First-principles data

With vdW-DF3-opt2, we obtain for Pb4Mg2Se5Te (P-3m1, No. 164) a volume of 27.2 Å³ per atom.